{"compound": "orthorhombic Al3Ni2Co6Rh", "space_group": "Fmmm, No. 69", "method": "BEEF-vdW", "near-Fermi-level density of states (DOS, window half-width ≈ 0.4 eV) [states/eV per atom]": 1.107, "spin polarisation of the electronic states near the Fermi level [%]": -61.11, "largest on-site spin moment [μB]": 1.538}
{"compound": "monoclinic AlGa3Mg2O8", "space_group": "C2/m, No. 12", "system": "neutral O vacancy defect (next to 1 Al, 2 Ga and 1 Mg), 28-atom supercell, referenced to the pure elements", "method": "LDA", "remark": "doubtful: it includes the strain energy of another functional's geometry", "E_f [eV]": 5.50}
{"compound": "triclinic HPb2PF10", "space_group": "P-1, No. 2", "system": "O incorporated on the F sublattice (site 3 of 5), with 5% oxygen", "method": "evGW@r2SCAN", "calculated E_gap (HOMO-LUMO) [eV]": 5.929}
{"compound": "HfTeSe4", "system": "Cl incorporated on the Se sublattice (next to 2 Hf and 1 Te) in a sheet, sublattice concentration 1/24", "method": "HSE06", "calculated maximum gap around the Fermi energy [eV]": 1.376, "calculated E_gap (HOMO-LUMO) [eV]": 0.000}